AlIn3As4 (P-43m) (+3% shear strain between [110] and [001]) was studied in GGA-PBE, where its elastic strain energy equals 2.676 meV/atom and its σ_shear equals 1.051 GPa.
Within r2SCAN meta-GGA, Nb3WO8 (Cmmm, #65) (at a pressure of 6 GPa) is found to have a lattice constant a of 6.947 Å, a unit cell dimension b of 6.980 Å, a unit-cell parameter c of 5.638 Å, a density ρ of 7.174 g cm⁻³, a mean nearest-neighbor separation of 1.979 Å and a minimum distance from W to its nearest neighbors of 1.916 Å.
Within HSE06 hybrid DFT, MnVO4 (Pmn21, #31) (applied [100]–[001] shear of +2.25%) is found to have a net magnetic moment μ of 0.67 μB/atom.
Within HSE06 hybrid DFT, AlB3As4 (P-43m, #215) (-3% equibiaxial strain in (001)) is found to have a calculated minimum vertical band gap of 1.310 eV.
Within GGA-PBEsol, BaFe2ZrO6 (P4/mmm, #123) is found to have a density of states within about 0.2 eV of the Fermi energy of 0.522 states/eV per atom, a degree of spin polarisation around E_F of -62.47 % and a maximum site-projected spin moment of 2.232 μ_B.
Ti2PdNiSi4 (Pm, #6) was studied in GGA-PBE (remark: doubtful: it includes the strain energy of another functional's geometry), where its enthalpy of formation equals -0.43 eV atom⁻¹.
LuGa2AlO6 (Cm, #8) (at a pressure of 3 GPa) was studied in GGA-PBE, where its density ρ equals 6.177 g cm⁻³, its mean nearest-neighbor separation equals 1.879 Å and its ⟨d_NN⟩ (Lu site, 6-fold coordination) equals 2.213 Å.
RbMnZn3F9 (P-6c2) was studied in PBE+U, where its enthalpy of formation equals -2.72 eV atom⁻¹.
Within GGA-PBE, TaNbO5 (Pm, #6) (ε_[001] = -0.75%, uniaxial) (remark: doubtful) is found to have an orientationally averaged effective hole mass (harmonic average) of 2.119 m_0.
Sb2AlAs3 (I-4m2) (on the lattice of In2AlAs3) was studied in r2SCAN meta-GGA, where its mean nearest-neighbor separation equals 2.533 Å and its ⟨d_NN⟩ (Sb site, 4-fold coordination) equals 2.693 Å.
Within LAK, TiMo (R-3m, #166) (remark: doubtful: it includes the strain energy of another functional's geometry) is found to have a total energy with respect to the C2/m structure of 126.6 meV/atom.
A freestanding sheet of gallium(II) sulfide was studied in GGA-PBEsol, where its mean nearest-neighbor separation equals 2.350 Å, its thickness between the outermost atoms equals 5.134 Å, its lattice constant a equals 3.588 Å, its unit cell dimension b equals 21.47 Å and its ⟨d_NN⟩ (S site, 3-fold coordination) equals 2.355 Å.
TiMoPt2Ni2 (C2/m, #12) (+2% equibiaxial strain in (001)) was studied in GGA-PBE, where its calculated E_g equals 0.00 eV.
Within PBE+D3(BJ), Ga2SeS (P3m1, #156) (ε_[1-100] = +2%, uniaxial) is found to have an elastic strain energy of 2.415 meV/atom and a uniaxial normal stress (compression negative) of 1.780 GPa.
wurtzite InAs (P63mc) was studied in r2SCAN+D4, where its softest optical mode frequency at q = 0 (negative if unstable) equals 40.50 cm-1.
Ta2Al3C4 (P63/mmc) was studied in GGA-PBE, where its average volume per atom equals 11.3 Å³/atom.
Ge3Si3N8 (Pm, #6) (ε_[010] = -1.5%, uniaxial) was studied in GGA-PBEsol, where its maximum distance from Si to its first-shell neighbors equals 1.758 Å and its average strain perpendicular to the loading direction equals 0.302 %.
Experimentally, unstrained Ti4AlN3 (P63/mmc) has a band gap of 0 eV (a metal, no gap). Within revTPSS, Ti4AlN3 (P63/mmc) (+1% biaxial strain in the (0001) plane) is found to have a calculated E_g of 0.00 eV.
Within GGA-PBE, Ag3CdNiSe4 (P-43m, #215) (ferromagnetically ordered) is found to have a net magnetic moment μ of 0.12 μB/atom.
In experiments on unstrained TiO2 (rutile, P42/mnm), the band gap is 3.1 eV (bulk). titania (P42/mnm, #136) (in the SnO2 lattice) was studied in HSE06 hybrid DFT, where its calculated E_g equals 2.94 eV.
Within GGA-PBEsol, BiCu3S3 (R-3, #148) (+1.6% equibiaxial strain in (0001)) is found to have an ε_zz (z normal to the (0001) plane) of -1.362 %.
Within PW91, Ni2AlGe (Fm-3m, #225) (in the Ni2MnGe lattice) is found to have a density of states within about 0.2 eV of the Fermi energy of 0.336 states/eV per atom, an average band velocity magnitude at E_F of 7.239 10⁵ m/s and a maximum site-projected spin moment of 0.000 μ_B.
Within SevenNet-0 (machine-learned potential), CuAlO2 (I-42d) is found to have a softest optical mode frequency at q = 0 (negative if unstable) of -64.62 cm-1.
Sr2ZrRuO6 (I4/m, #87) (-1% equibiaxial strain in (001)) was studied in GGA-PBEsol, where its lattice constant a equals 5.573 Å, its unit-cell parameter c equals 8.121 Å, its density ρ equals 6.103 g cm⁻³, its mean nearest-neighbor separation equals 2.099 Å, its minimum distance from O to its nearest neighbors equals 1.959 Å and its maximum distance from O to its first-shell neighbors equals 2.075 Å.
Within PBE+D3(BJ), HgNSe3 (C2/m, #12) is found to have a ⟨d_NN⟩ (Hg site, 6-fold coordination) of 2.899 Å.
Within SCAN, AgIn (Pm-3m, #221) (remark: doubtful: it includes the strain energy of another functional's geometry) is found to have an enthalpy of formation of 0.08 eV atom⁻¹.
Within r2SCAN meta-GGA, Ta3W4 (R3, #146) is found to have a density of states within about 0.2 eV of the Fermi energy of 0.654 states/eV per atom.
Within SevenNet-0 (machine-learned potential), ZnBi2TiO6 (Amm2, #38) is found to have a total energy with respect to the P4mm structure of -5.72 meV/atom.
Within PET-OMat-S (machine-learned potential), LiAgPbN2 (P-4m2, #115) is found to have a softest optical mode frequency at q = 0 (negative if unstable) of 12.13 cm-1.
indium monosulfide (I4/mcm, #140) (ε_[110] = -2.25%, uniaxial) was studied in DFT-LDA, where its elastic strain energy equals 1.538 meV/atom and its uniaxial normal stress (compression negative) equals -0.916 GPa.
Within revPBE, AgLi3H8N4 (I-4, #82) is found to have a calculated minimum vertical band gap of 2.308 eV.
Within SevenNet-l3i5 (machine-learned potential), Cs2AuF4 (I4/mmm, #139) (remark: without LO-TO splitting) is found to have a highest-frequency Γ mode without LO–TO splitting of 322 cm-1.